Computed values

Q: What does ωB97M-V/SMD//B3LYP-D4 with no outer waters give for aqueous [Ce(SO3)(H2O)7]⁺ (capped square antiprismatic, doublet, ligand bound by 2 O; ligand, in any protonation state: sulfite)?
A: The IAO partial charge of Ce is 1.38 e, the IAO charge on the SO3 ligand is -1.33 e, the average H2O ligand charge (IAO) is 0.14 e, the partial charge on the most positive H atom from intrinsic atomic orbital analysis is 0.427 e and the integrated spin density on Ce is 1.01.

Task: estimate the ωB97M-V/SMD//B3LYP-D4 with no outer waters result for aqueous [Ce(H2PO4)2(H2O)6]⁺ (square antiprismatic, doublet, ligand bound by 2 phosphoryl O, protonated at phosphoryl O ×4; ligand, in any protonation state: phosphate).
Answer: IAO partial charge of Ce 1.47 e, average IAO charge per H2PO4 ligand -0.65 e, average H2O ligand charge (IAO) 0.14 e, partial charge on the most positive H atom from intrinsic atomic orbital analysis 0.437 e and integrated spin density on Ce 1.01